Computed values

* Al2Ge2O7 in C2/c, No. 15: HSE06 with spin-orbit coupling where it matters, at 300 K n-type DOS effective mass md* at the HSE06 level 0.40 m₀